First-principles data

Q: What does ωB97X-D3(BJ) give for the pre-reaction complex of the gas-phase protolysis TaBr5 + N2H4 → Ta(NH2NH)Br4 + HBr (in the singlet electronic state)?
A: The d(Ta–Br) for the bond broken by the reaction is 2.48 angstrom, the MBO of the Ta–Br bond that breaks in the reaction is 1.09, the d(H–N) for the bond broken by the reaction is 1.02 angstrom, the MBO of the H–N bond that breaks in the reaction is 0.98, the r(Ta–N) for the bond made in the reaction is 2.34 angstrom and the MBO(Ta–N) for the bond formed during the reaction is 0.55.